Simulation summary

bare InP(110) surface, reaction H2Se(g) → SeH* + H* (dissociative adsorption; SeH goes to the In atom and H to the P atom) at two bonded surface atoms (bare In and bare P), cell cross-section 1.47 nm² parallel to the surface / r2SCAN+rVV10 / bond distance of the new Se-In bond in the product state: 2.54 Å / bond distance of the new H-P bond in the product state: 1.42 Å